Relaxed structures from a DFT study of interstitial Fe in Ga3AlP4 (P-43m)

They can include metastable forms and reference structures, such as a clean host or a free molecule. Learned potentials proposed many of the starting structures, and made any amorphous part.

A periodic cell (Al6FeGa18P24, charge +2, atomic moments summing to 3.6 μB), relaxed in r2SCAN:
49
Lattice="-5.4595 -5.4595 5.4595 -5.4595 5.4595 5.4595 -5.4595 0 -10.9189" pbc="T T T"
P -6.829 1.329 -6.844
Ga -8.2 2.711 -5.556
Ga -8.219 -2.749 -5.457
Al -5.515 0.003 -5.423
P -9.582 -4.11 -4.102
P -12.302 -1.388 -4.075
P -6.828 -1.416 -4.096
P -9.571 1.334 -4.09
P -4.078 1.318 -4.105
Ga -10.934 -2.75 -2.735
Ga -8.199 -0.122 -2.716
Ga -2.726 -0.026 -2.708
Ga -11.051 2.702 -2.715
Fe -8.228 2.708 -2.716
P -4.096 -1.389 -1.365
P -6.821 1.338 -1.35
P -9.574 -1.418 -1.343
P -12.321 1.315 -1.333
P -9.568 4.074 -1.348
Ga -8.18 -2.749 0.017
Al -5.417 -0.052 0.039
Al -10.885 -0.001 -0.013
Ga -8.193 2.692 0.114
P -12.286 -1.388 1.367
P -6.83 -1.38 1.372
P -1.396 -1.379 1.359
P -9.572 1.325 1.406
P -4.098 1.357 1.375
P -6.821 4.083 1.383
Ga -10.815 -2.758 2.734
Ga -5.468 -2.752 2.738
Ga -8.179 -0.029 2.747
Ga -2.761 -0.028 2.731
Ga -13.651 0.081 2.729
Ga -5.468 2.701 2.735
Ga -10.922 2.711 2.752
P -6.833 -4.11 4.099
P -9.545 -1.377 4.118
P -4.107 -1.38 4.107
P -12.275 1.352 4.12
P -6.836 1.358 4.101
P -4.123 4.087 4.092
Al -5.525 -0.054 5.436
Ga -8.188 -2.76 5.468
Al -10.918 -0.021 5.476
Ga -8.211 2.696 5.465
Al -5.483 5.44 5.461
P -9.565 1.349 6.836
Ga -8.213 -0.025 8.183

A periodic cell (Al6FeGa18P24, charge +1, atomic moments summing to 2.8 μB), relaxed in r2SCAN with forces of up to 0.22 eV/Å left:
49
Lattice="-5.4595 -5.4595 5.4595 -5.4595 5.4595 5.4595 -5.4595 0 -10.9189" pbc="T T T"
P -6.814 -1.349 -9.552
Ga -8.172 0.002 -8.178
P -9.536 -1.344 -6.802
P -6.825 1.387 -6.823
Al -5.472 0.002 -5.486
Ga -8.194 2.736 -5.455
Ga -8.171 -2.714 -5.448
Al -10.906 0.018 -5.449
P -9.54 -4.067 -4.082
P -12.262 -1.337 -4.072
P -6.809 -1.346 -4.083
P -9.547 1.379 -4.084
P -4.109 1.368 -4.082
Ga -10.911 -2.722 -2.718
Ga -5.457 -2.717 -2.723
Ga -2.718 -0.052 -2.721
Ga -13.634 0.011 -2.709
Ga -8.193 0.001 -2.73
Ga -10.913 2.74 -2.726
Ga -5.563 2.723 -2.736
P -6.82 -4.087 -1.367
P -15.004 -1.352 -1.361
P -4.089 -1.368 -1.352
P -9.558 -1.347 -1.355
P -12.278 1.385 -1.357
P -9.55 4.107 -1.365
P -6.85 1.365 -1.347
Ga -8.167 -2.697 -0.037
Al -16.337 0.004 0.026
Al -10.918 0.018 0.004
Al -5.418 0.048 -0.029
Ga -8.2 2.75 0.006
P -6.771 -1.318 1.335
P -12.299 -1.34 1.357
P -9.56 1.385 1.364
P -4.093 1.368 1.396
P -6.806 4.096 1.359
Ga -5.394 -2.693 2.726
Ga -13.655 0.012 2.735
Ga -8.155 0.067 2.706
Ga -5.452 2.747 2.746
Fe -8.253 -2.643 2.784
P -6.815 -4.087 4.116
P -9.577 -1.365 4.123
P -6.808 1.382 4.109
Al -10.931 0.047 5.489
Ga -8.176 2.742 5.471
Ga -8.167 -2.731 5.561
P -9.532 1.373 6.837

A periodic cell (Al6FeGa18P24, charge +1, atomic moments summing to 2.8 μB), relaxed in r2SCAN with forces of up to 0.31 eV/Å left:
49
Lattice="-5.4595 -5.4595 5.4595 -5.4595 5.4595 5.4595 -5.4595 0 -10.9189" pbc="T T T"
Ga -8.104 -0.071 -8.103
P -9.536 -1.387 -6.792
P -6.793 1.364 -6.793
Ga -8.17 -2.756 -5.438
Al -10.889 -0.012 -5.436
Al -5.445 -0.01 -5.433
Ga -8.177 2.711 -5.443
Al -10.895 5.44 -5.443
P -9.536 -4.113 -4.079
P -12.256 -1.374 -4.075
P -6.803 -1.383 -4.085
P -9.525 1.348 -4.07
P -4.065 1.342 -4.073
P -12.256 4.072 -4.087
Ga -10.898 -2.751 -2.719
Ga -8.19 -0.057 -2.724
Ga -13.62 -0.018 -2.709
Ga -2.732 0.012 -2.656
Ga -10.906 2.703 -2.725
P -6.829 -4.092 -1.367
P -14.987 -1.377 -1.354
P -4.083 -1.395 -1.355
P -12.265 1.355 -1.351
P -9.569 4.092 -1.366
P -9.548 -1.387 -1.339
P -6.819 1.365 -1.341
Ga -8.18 -2.745 0.014
Al -5.422 -0.057 0.039
Al -10.914 -0.017 0.01
Ga -8.284 2.715 0.007
Fe -5.509 2.747 0.123
P -6.858 4.121 1.35
P -12.284 -1.369 1.373
P -6.811 -1.394 1.386
P -9.558 1.327 1.4
P -4.01 1.283 1.403
Ga -10.908 -2.734 2.685
Ga -5.418 -2.737 2.735
Ga -13.642 -0.016 2.745
Ga -8.136 -0.004 2.741
Ga -10.914 2.715 2.738
Ga -5.399 2.684 2.76
P -6.776 -4.102 4.101
P -9.549 -1.374 4.118
P -6.795 1.351 4.115
Ga -8.112 -2.769 5.497
Al -10.905 0.075 5.467
Ga -8.165 2.721 5.472
P -9.511 1.358 6.847

A periodic cell (Al6FeGa18P24, atomic moments summing to 2.1 μB), relaxed in r2SCAN:
49
Lattice="-5.4595 -5.4595 5.4595 -5.4595 5.4595 5.4595 -5.4595 0 -10.9189" pbc="T T T"
P -6.816 1.352 -6.855
Ga -8.163 -2.727 -5.5
Al -5.452 -0.017 -5.498
Ga -8.186 2.71 -5.485
P -9.557 -4.079 -4.148
P -6.809 -1.373 -4.122
P -9.548 1.349 -4.123
Ga -10.918 -2.735 -2.753
Ga -8.181 -0.009 -2.762
Ga -2.703 -0.026 -2.764
Ga -10.904 2.713 -2.762
Ga -5.398 2.659 -2.816
P -9.545 -1.375 -1.397
P -4.079 -1.376 -1.394
P -6.81 1.344 -1.393
P -12.268 1.35 -1.391
P -9.549 4.083 -1.397
Fe -6.808 4.056 -1.407
Ga -8.164 -2.734 -0.041
Al -10.912 -0.019 -0.028
Al -5.445 -0.009 -0.028
Ga -8.228 2.668 0.015
P -9.515 -4.127 1.309
P -12.275 -1.381 1.325
P -6.81 -1.374 1.34
P -4.08 1.344 1.34
P -6.794 4.088 1.318
P -9.559 1.337 1.358
Ga -13.683 0.034 2.65
Ga -5.449 -2.733 2.708
Ga -8.176 -0.019 2.714
Ga -2.715 -0.016 2.7
Ga -10.914 2.719 2.711
Ga -5.443 2.712 2.689
P -6.815 -4.103 4.061
P -9.557 -1.371 4.078
P -4.083 -1.369 4.069
P -12.26 1.34 4.076
P -6.808 1.355 4.065
Ga -8.191 -2.748 5.432
Al -5.451 -0.011 5.433
Ga -8.16 2.733 5.424
Al -10.856 0.034 5.477
P -6.818 -1.376 6.795
P -9.512 1.385 6.817
P -6.801 4.091 6.794
Ga -8.172 -0.015 8.169
P -9.543 -1.377 9.524
Al -10.912 -0.011 10.876

A periodic cell (Al6FeGa18P24, atomic moments summing to 2 μB), relaxed in r2SCAN with forces of up to 0.19 eV/Å left:
49
Lattice="-5.4595 -5.4595 5.4595 -5.4595 5.4595 5.4595 -5.4595 0 -10.9189" pbc="T T T"
P -6.819 -1.353 -9.513
Fe -5.275 0.006 -8.197
P -6.834 1.362 -6.854
P -9.565 4.091 -6.806
Al -10.918 -5.444 -5.455
Ga -8.148 -2.705 -5.481
Al -5.466 0.005 -5.456
Ga -8.192 2.732 -5.444
P -9.581 -4.015 -4.14
P -6.829 -1.346 -4.081
P -9.552 1.345 -4.108
Ga -10.927 -2.66 -2.734
Ga -5.465 -2.721 -2.73
Ga -8.203 -0.003 -2.717
Ga -2.746 0.019 -2.733
Ga -10.916 2.657 -2.732
Ga -5.465 2.731 -2.731
P -6.848 -4.089 -1.384
P -4.105 -1.346 -1.37
P -12.303 1.342 -1.367
P -6.825 1.362 -1.372
P -9.563 -1.35 -1.338
P -9.594 4.021 -1.314
Ga -8.188 -2.723 0.001
Al -10.934 0.009 0.021
Al -5.472 0.002 0.001
Ga -8.142 2.727 0.032
P -9.561 -4.083 1.351
P -12.302 -1.358 1.383
P -6.832 -1.356 1.374
P -9.56 1.377 1.369
P -4.117 1.383 1.357
P -6.815 4.126 1.381
Ga -5.476 -2.731 2.737
Ga -13.685 0 2.739
Ga -8.203 0.006 2.734
Ga -2.788 0.007 2.731
Ga -5.469 2.741 2.741
P -6.842 -4.092 4.104
P -9.569 -1.356 4.094
P -4.116 -1.372 4.111
P -6.832 1.371 4.097
Al -10.93 0.021 5.448
Ga -8.205 -2.721 5.454
Al -5.481 -0.002 5.461
Ga -8.195 2.753 5.454
P -6.864 -1.346 6.823
P -9.567 1.384 6.821
Ga -8.23 0.003 8.191

A periodic cell (Al12FeGa36P48, atomic moments summing to 2.1 μB), relaxed in r2SCAN:
97
Lattice="5.4595 10.9189 5.4595 5.4595 5.4595 -10.9189 -5.4595 10.9189 -5.4595" pbc="T T T"
P 1.361 17.747 -15.009
Ga 2.729 16.371 -13.609
P 4.088 12.275 -12.277
P 1.354 15.001 -12.285
P 4.096 23.202 -12.272
Ga 2.724 13.644 -10.918
Al -0.001 16.366 -10.917
Al 5.459 16.374 -10.917
Ga 2.733 19.103 -10.917
Al 5.459 21.831 -10.915
P 4.093 9.551 -9.564
P 1.361 12.274 -9.556
P -1.377 15.012 -9.552
P 4.091 15.011 -9.557
P 1.36 17.74 -9.559
P 4.091 20.472 -9.552
P 6.814 23.202 -9.551
Ga 5.447 8.195 -8.178
Ga 2.731 10.912 -8.19
Ga 5.459 13.644 -8.19
Ga 0.01 13.655 -8.198
Ga 2.728 16.376 -8.19
Ga 8.188 16.384 -8.186
Ga 5.457 19.104 -8.189
Ga 2.729 21.838 -8.187
Ga 8.185 21.836 -8.191
Ga 5.451 24.559 -8.186
P 4.096 6.812 -6.822
P 1.364 9.548 -6.833
P 6.833 9.553 -6.826
P -1.363 12.287 -6.83
P 4.096 12.278 -6.824
P 1.367 15.012 -6.817
P 6.825 15.012 -6.827
P 4.097 17.737 -6.823
P 1.365 20.471 -6.825
P 6.821 20.473 -6.829
P 4.093 23.197 -6.815
Ga 2.731 8.188 -5.466
Fe -2.725 10.917 -5.46
Al 0.025 10.911 -5.462
Al 5.459 10.91 -5.46
Ga 2.733 13.642 -5.456
Ga 8.188 13.649 -5.454
Ga -2.73 13.687 -5.458
Al 0 16.373 -5.455
Al 5.461 16.371 -5.459
Al 10.895 16.37 -5.455
Ga 2.734 19.105 -5.461
Ga 8.187 19.104 -5.466
Al 5.459 21.828 -5.459
P 1.364 6.823 -4.108
P -1.361 9.548 -4.091
P 4.09 9.553 -4.094
P 1.359 12.285 -4.096
P 6.82 12.279 -4.099
P -1.359 15.011 -4.085
P 4.095 15.012 -4.095
P 9.552 15.008 -4.087
P 1.37 17.74 -4.1
P 6.826 17.74 -4.102
P 4.102 20.462 -4.095
Ga 2.729 21.831 -2.77
Ga 2.724 5.463 -2.73
Ga 0.009 8.171 -2.716
Ga 5.458 8.185 -2.729
Ga 2.73 10.925 -2.731
Ga 0.005 13.645 -2.725
Ga 5.46 13.644 -2.731
Ga -2.724 16.381 -2.729
Ga 2.735 16.378 -2.729
Ga 8.187 16.375 -2.731
Ga -0.01 19.095 -2.74
Ga 5.466 19.101 -2.733
P 1.357 4.093 -1.377
P 4.096 6.82 -1.36
P 1.366 9.559 -1.367
P -1.358 12.284 -1.363
P 4.099 12.282 -1.362
P 1.367 15.016 -1.365
P 6.822 15.013 -1.369
P 4.105 17.741 -1.37
P 1.36 20.469 -1.37
Al 0.002 5.453 -0.002
Ga 2.73 8.19 0
Al 5.461 10.914 0
Ga 2.73 13.646 0
Ga 8.183 13.645 -0.001
Al 5.459 16.372 -0.003
Ga 2.731 19.067 0
P 1.364 6.821 1.36
P 4.091 9.561 1.366
P 1.361 12.284 1.361
P 6.816 12.287 1.362
P 4.092 15.016 1.363
Ga 5.453 13.645 2.726
P 4.1 12.284 4.096

A periodic cell (Al12FeGa36P48, atomic moments summing to 2.1 μB), relaxed in r2SCAN:
97
Lattice="5.4595 10.9189 5.4595 5.4595 5.4595 -10.9189 -5.4595 10.9189 -5.4595" pbc="T T T"
Ga -0.005 13.65 -13.641
P 1.366 15.015 -12.286
Ga 2.732 13.644 -10.923
Al -0.004 16.37 -10.926
Ga 2.683 19.056 -10.874
P 4.092 9.549 -9.552
P 1.364 12.283 -9.559
P -1.366 15.012 -9.559
P 4.1 15.009 -9.558
P 4.101 20.488 -9.568
P 1.344 17.722 -9.531
Ga 2.73 5.458 -8.191
Ga 5.465 8.179 -8.193
Ga -2.729 10.918 -8.19
Ga 2.73 10.919 -8.189
Ga 0.001 13.647 -8.191
Ga 5.454 13.648 -8.182
Ga 2.743 16.368 -8.186
Ga 5.456 19.104 -8.205
Ga 2.724 21.84 -8.202
P 4.095 6.823 -6.824
P 6.817 9.549 -6.827
P 1.362 9.553 -6.828
P -1.363 12.284 -6.825
P 4.102 12.275 -6.82
P 1.364 15.017 -6.828
P 6.829 15.006 -6.826
P 4.101 17.74 -6.826
P 1.365 20.472 -6.829
P 6.82 20.468 -6.832
P 4.094 23.194 -6.825
Ga -2.72 8.19 -5.466
Ga 2.729 8.188 -5.46
Al -0.005 10.911 -5.466
Al 5.471 10.91 -5.459
Ga -2.731 13.641 -5.453
Ga 8.19 13.631 -5.46
Ga 2.739 13.654 -5.472
Al 0.003 16.371 -5.451
Al 5.462 16.368 -5.463
Ga 2.736 19.109 -5.465
Ga 8.187 19.105 -5.463
Al 5.462 21.831 -5.462
Ga 2.729 24.559 -5.46
P 1.362 6.823 -4.098
P -1.364 9.556 -4.096
P 4.094 9.557 -4.098
P -4.104 12.273 -4.107
P 1.393 12.263 -4.12
P 6.811 12.289 -4.096
P -1.364 15.012 -4.104
P 4.092 15.013 -4.096
P 9.549 15.007 -4.097
P 1.367 17.748 -4.111
P 6.822 17.738 -4.102
P 4.097 20.472 -4.095
Ga 0.049 13.593 -2.782
Ga -2.722 5.453 -2.724
Ga 2.731 5.459 -2.731
Ga -0.002 8.185 -2.729
Ga 5.451 8.193 -2.725
Ga -2.733 10.925 -2.734
Ga 2.736 10.909 -2.719
Ga 5.456 13.649 -2.725
Ga 2.718 16.379 -2.737
Ga 0.003 19.092 -2.732
Ga 5.46 19.1 -2.732
P 1.37 4.089 -1.37
P -1.356 6.813 -1.358
P 4.102 6.817 -1.361
P 1.362 9.551 -1.363
P -1.363 12.272 -1.366
P 4.094 12.282 -1.36
Fe -1.362 14.988 -1.375
P 1.353 15.028 -1.36
P 6.827 15.013 -1.365
P -1.35 17.729 -1.356
P 4.096 17.734 -1.369
P 1.366 20.467 -1.372
Al 0 5.44 -0.002
Ga 2.738 8.19 -0.009
Al 0.002 10.922 0
Al 5.459 10.91 0
Ga 2.714 13.644 -0.004
Al 0.045 16.417 0.043
Al 5.459 16.372 0
Al -0.003 21.823 -0.005
P 1.346 6.842 1.343
P 4.096 9.547 1.366
P 1.367 12.274 1.366
P 6.82 12.279 1.361
P 4.089 15.008 1.358
P 1.388 17.765 1.385
Ga 2.688 5.5 2.686
Ga 2.734 10.914 2.732
Ga 5.458 13.646 2.726
P 4.098 12.282 4.096

A periodic cell (Al6FeGa18P24, charge -1, atomic moments summing to 1.6 μB), relaxed in r2SCAN with forces of up to 0.17 eV/Å left:
49
Lattice="-5.4595 -5.4595 5.4595 -5.4595 5.4595 5.4595 -5.4595 0 -10.9189" pbc="T T T"
P -6.837 1.314 -6.808
Ga -8.21 2.68 -5.455
Ga -8.208 -2.77 -5.444
Al -5.438 -0.03 -5.45
P -9.591 -4.127 -4.089
P -6.834 -1.397 -4.109
P -9.568 1.313 -4.086
P -4.155 1.319 -4.02
Ga -10.948 -2.772 -2.71
Ga -5.504 -2.761 -2.722
Ga -8.2 -0.059 -2.725
Ga -2.759 -0.049 -2.683
Ga -10.936 2.68 -2.712
Ga -5.482 2.714 -2.695
P -9.573 -1.415 -1.355
P -6.839 1.31 -1.359
P -9.557 4.05 -1.356
P -4.122 -1.426 -1.343
P -12.307 1.312 -1.345
Fe -8.26 -5.34 0.037
Ga -8.226 -2.782 0.021
Al -10.935 -0.052 0.014
Al -5.489 -0.058 0.016
Ga -8.212 2.646 0.006
P -12.307 -1.417 1.369
P -6.858 -1.417 1.381
P -9.588 1.318 1.387
P -4.118 1.313 1.37
P -6.868 4.044 1.383
Ga -5.486 -2.77 2.742
Ga -8.228 -0.054 2.748
Ga -13.677 -0.04 2.706
Ga -2.748 -0.041 2.743
Ga -5.491 2.675 2.74
P -6.846 -4.133 4.11
P -9.591 -1.39 4.138
P -4.117 -1.406 4.106
P -12.299 1.305 4.072
P -6.857 1.309 4.114
P -4.121 4.053 4.107
Ga -8.217 -2.77 5.47
Al -10.988 -0.031 5.486
Al -5.481 -0.044 5.473
Ga -8.216 2.678 5.48
Al -5.486 5.417 5.471
P -6.848 -1.405 6.839
P -9.591 1.32 6.841
P -6.847 4.051 6.837
Ga -8.219 -0.042 8.2

A periodic cell (Al6FeGa18P24, charge -1, atomic moments summing to 1.6 μB), relaxed in r2SCAN with forces of up to 0.17 eV/Å left:
49
Lattice="-5.4595 -5.4595 5.4595 -5.4595 5.4595 5.4595 -5.4595 0 -10.9189" pbc="T T T"
P -6.856 1.28 -6.87
Ga -8.161 -2.724 -5.484
Al -5.453 -0.002 -5.496
Ga -8.196 2.748 -5.492
P -9.547 -4.079 -4.125
P -6.791 -1.377 -4.117
P -9.549 1.385 -4.126
Ga -10.91 -2.728 -2.769
Ga -8.177 0.015 -2.791
Ga -2.732 0.03 -2.766
Ga -10.914 2.729 -2.747
P -4.084 -1.351 -1.392
P -9.461 -1.349 -1.366
P -12.271 1.37 -1.388
P -6.821 1.356 -1.384
P -9.542 4.08 -1.381
Fe -11.175 -2.561 -0.323
Ga -8.112 -2.712 -0.027
Al -10.91 -0.013 -0.044
Al -5.44 0.014 -0.027
Ga -8.18 2.718 -0.015
P -9.576 -4.04 1.31
P -9.544 1.357 1.335
P -4.09 1.401 1.323
P -6.818 4.119 1.334
P -12.254 -1.349 1.4
P -6.776 -1.342 1.359
Ga -5.428 -2.716 2.715
Ga -13.665 0.011 2.708
Ga -8.17 0.012 2.697
Ga -2.764 -0.01 2.656
Ga -10.899 2.715 2.706
Ga -5.45 2.767 2.702
Ga -10.914 -2.71 2.76
P -6.812 -4.073 4.064
P -4.083 -1.358 4.083
P -9.518 -1.336 4.088
P -12.261 1.351 4.069
P -6.806 1.382 4.055
Al -5.456 -5.438 5.426
Ga -8.158 -2.699 5.437
Al -10.893 0.012 5.445
Al -5.448 0.019 5.426
Ga -8.164 2.75 5.423
P -6.8 -1.34 6.797
P -9.531 1.385 6.796
P -6.802 4.104 6.789
Ga -8.168 0.013 8.163
P -9.546 -1.335 9.53

A periodic cell (Al6FeGa18P24, atomic moments summing to 2.1 μB), relaxed in r2SCAN with forces of up to 0.11 eV/Å left:
49
Lattice="-5.4595 -5.4595 5.4595 -5.4595 5.4595 5.4595 -5.4595 0 -10.9189" pbc="T T T"
P -6.818 1.353 -6.832
Ga -8.187 -2.695 -5.462
Al -5.457 -0.002 -5.46
Ga -8.187 2.689 -5.461
P -9.551 -4.101 -4.094
P -12.273 -1.374 -4.104
P -6.812 -1.365 -4.089
P -9.557 1.355 -4.089
Ga -10.92 -2.728 -2.722
Ga -8.184 -0.003 -2.73
Ga -2.729 0.003 -2.733
Ga -10.915 2.73 -2.739
Ga -5.443 2.715 -2.721
P -6.812 -4.086 -1.367
P -9.546 -1.369 -1.369
P -4.091 -1.359 -1.366
P -12.28 1.357 -1.37
P -6.828 1.365 -1.363
P -9.56 4.085 -1.361
Ga -8.181 -2.726 -0.003
Fe -13.645 0.004 -0.001
Al -10.897 -0.005 0.001
Al -5.457 0.003 -0.002
Al -0.019 -0.003 -0.005
Ga -8.186 2.733 0.002
P -9.547 -4.094 1.354
P -12.282 -1.37 1.37
P -6.821 -1.358 1.362
P -9.548 1.368 1.365
P -4.085 1.366 1.358
P -6.824 4.105 1.361
Ga -5.463 -2.729 2.726
Ga -8.183 0.005 2.728
Ga -2.73 -0.005 2.725
Ga -10.908 2.731 2.728
Ga -5.469 2.715 2.715
Ga -13.644 -0.004 2.767
P -6.825 -4.092 4.089
P -9.548 -1.354 4.092
P -4.101 -1.364 4.084
P -6.824 1.365 4.102
Ga -8.187 -2.725 5.451
Al -10.916 0.002 5.457
Al -5.457 -0.001 5.457
Ga -8.191 2.733 5.458
P -9.561 1.374 6.821
P -6.825 4.09 6.825
Ga -8.189 -0.005 8.148
P -9.551 -1.368 9.545

A periodic cell (Al12FeGa36P48, charge +2, atomic moments summing to 3.5 μB), relaxed in r2SCAN with forces of up to 0.10 eV/Å left:
97
Lattice="5.4595 10.9189 5.4595 5.4595 5.4595 -10.9189 -5.4595 10.9189 -5.4595" pbc="T T T"
P 1.355 17.739 -14.997
Ga 2.727 16.387 -13.54
P 1.354 14.992 -12.268
P 4.092 23.205 -12.272
Ga 2.741 13.645 -10.905
Al 0.008 16.377 -10.906
Al 5.469 16.37 -10.903
Ga 2.726 19.108 -10.905
Al 5.452 21.82 -10.923
P 4.087 9.562 -9.571
P 1.367 12.27 -9.554
P -1.379 15.017 -9.554
P 4.095 15.013 -9.551
P 1.362 17.742 -9.552
P 6.82 17.749 -9.552
P 4.089 20.474 -9.552
P 6.806 23.182 -9.542
Ga 2.74 10.924 -8.183
Ga 8.183 10.93 -8.189
Ga 5.459 13.647 -8.188
Ga 0.065 13.712 -8.241
Ga 2.735 16.382 -8.193
Ga 8.17 16.374 -8.192
Ga 0.002 19.107 -8.188
Ga 5.454 19.108 -8.19
Ga 2.725 21.839 -8.195
Ga 5.453 24.561 -8.187
Ga 5.397 8.245 -8.142
P 4.1 6.806 -6.821
P 1.384 9.535 -6.836
P 6.834 9.554 -6.827
P -1.336 12.282 -6.828
P 4.102 12.28 -6.824
P 1.375 15.021 -6.808
P 6.819 15.014 -6.825
P 4.094 17.742 -6.827
P 9.536 17.759 -6.84
P 1.365 20.475 -6.831
P 6.823 20.472 -6.828
P 4.094 23.198 -6.826
Ga 2.746 8.184 -5.452
Fe -2.746 10.944 -5.476
Al 0.1 10.92 -5.461
Al 5.457 10.915 -5.457
Ga 2.746 13.646 -5.46
Ga 8.17 13.644 -5.461
Ga -2.73 13.746 -5.463
Al 0.002 16.389 -5.459
Al 5.453 16.375 -5.463
Al 10.823 16.386 -5.463
Ga 2.726 19.105 -5.477
Ga 8.172 19.109 -5.456
Al 5.462 21.837 -5.471
P 1.366 6.825 -4.105
P -1.376 9.552 -4.104
P 4.097 9.551 -4.094
P 1.384 12.293 -4.079
P 6.817 12.281 -4.098
P -1.351 15.024 -4.079
P 4.096 15.013 -4.097
P 9.539 15.002 -4.085
P 6.819 17.739 -4.099
P 1.373 17.752 -4.093
P 4.105 20.46 -4.108
Ga -0.062 19.076 -2.78
Ga 2.732 21.851 -2.832
Ga -2.726 5.45 -2.725
Ga 2.736 5.475 -2.729
Ga 0.046 8.17 -2.695
Ga 2.747 10.913 -2.72
Ga 0.01 13.647 -2.722
Ga 5.459 13.647 -2.732
Ga 2.726 16.365 -2.736
Ga 8.178 16.381 -2.728
Ga 5.466 19.102 -2.733
P 1.35 4.108 -1.382
P -1.369 6.83 -1.369
P 4.098 6.825 -1.363
P 1.374 9.561 -1.358
P 4.099 12.288 -1.366
P 1.368 15.013 -1.363
P 6.823 15.013 -1.368
P 4.112 17.723 -1.381
P 1.367 20.459 -1.361
P -1.345 12.296 -1.344
Al 0.001 5.473 0.002
Ga 2.73 8.18 0
Al 5.456 10.912 -0.017
Ga 2.73 13.641 0
Ga 8.195 13.651 -0.017
Al 5.465 16.364 0.004
Ga 2.728 18.997 -0.004
P 6.808 12.301 1.345
P 1.363 6.827 1.364
P 4.082 9.57 1.355
P 4.09 15.014 1.361
Ga 5.45 13.651 2.723

A periodic cell (Al12FeGa36P48, charge -1, atomic moments summing to 1.5 μB), relaxed in r2SCAN:
97
Lattice="5.4595 10.9189 5.4595 5.4595 5.4595 -10.9189 -5.4595 10.9189 -5.4595" pbc="T T T"
P 1.366 17.766 -14.991
Ga 2.725 10.92 -13.648
Ga 2.726 16.372 -13.619
P 4.087 12.273 -12.268
P 1.351 15.012 -12.287
Ga 2.747 8.181 -10.92
Al 5.454 10.909 -10.913
Ga 2.719 13.647 -10.923
Al -0.008 16.379 -10.929
Ga 2.735 19.111 -10.921
P 1.356 12.282 -9.557
P -1.373 15.024 -9.563
P 4.093 15.014 -9.559
P 1.361 17.745 -9.564
P 4.097 20.475 -9.551
P 6.816 23.205 -9.553
P 4.096 9.555 -9.548
Ga 2.743 5.458 -8.199
Ga 0.008 8.19 -8.184
Ga 5.467 8.196 -8.181
Ga 2.718 10.915 -8.183
Ga -0.011 13.649 -8.2
Ga 5.46 13.646 -8.188
Ga 2.728 16.379 -8.191
Ga 5.465 19.106 -8.187
Ga 2.732 21.84 -8.184
Ga 5.453 24.567 -8.192
P 4.094 6.833 -6.827
P 1.345 9.569 -6.818
P 6.828 9.568 -6.815
P -1.371 12.307 -6.849
P 4.096 12.283 -6.82
P 1.362 15.009 -6.835
P 6.829 15.014 -6.825
P 4.101 17.739 -6.825
P 1.365 20.473 -6.823
P 6.827 20.469 -6.822
P 4.096 23.202 -6.817
Al 0.001 5.461 -5.46
Ga 2.716 8.197 -5.467
Fe -2.723 10.926 -5.457
Al -0.067 10.914 -5.468
Al 5.464 10.925 -5.451
Ga 2.718 13.641 -5.458
Ga -2.73 13.669 -5.46
Ga 8.208 13.656 -5.454
Al 0.004 16.365 -5.464
Al 5.465 16.373 -5.457
Ga 2.737 19.105 -5.456
Al 5.461 21.828 -5.458
Al -5.388 10.911 -5.446
P 1.36 6.83 -4.099
P -1.371 9.545 -4.081
P 4.091 9.558 -4.096
P 1.34 12.275 -4.114
P 6.829 12.292 -4.094
P -1.362 15.016 -4.094
P 4.094 15.01 -4.099
P 9.573 15.025 -4.101
P 1.37 17.731 -4.111
P 6.825 17.745 -4.1
P 4.103 20.467 -4.095
Ga 2.731 21.832 -2.758
Ga -0.001 2.724 -2.72
Ga 2.723 5.459 -2.734
Ga -0.015 8.179 -2.72
Ga 5.457 8.187 -2.73
Ga 2.716 10.926 -2.74
Ga 0.001 13.644 -2.737
Ga 5.463 13.651 -2.729
Ga -2.721 16.38 -2.725
Ga 2.738 16.382 -2.73
Ga 0.018 19.103 -2.737
P 1.358 4.102 -1.368
P 4.096 6.819 -1.363
P 1.363 9.557 -1.366
P -1.358 12.287 -1.362
P 4.093 12.286 -1.368
P 1.364 15.016 -1.371
P 6.824 15.023 -1.371
P -1.353 17.747 -1.362
P 4.104 17.747 -1.367
P 1.368 20.465 -1.381
Ga 2.731 8.191 0
Al 0.004 10.919 0.001
Al 5.458 10.919 0
Ga 8.182 13.65 0.001
Ga 2.732 13.653 0
Al 0.004 16.378 0.002
Ga 2.73 19.09 0.002
P 1.364 6.822 1.362
P 4.097 9.555 1.364
P 1.372 12.284 1.366
P 6.816 12.289 1.36
P 4.097 15.017 1.368
Ga 2.75 10.926 2.744
P 4.125 12.273 4.116
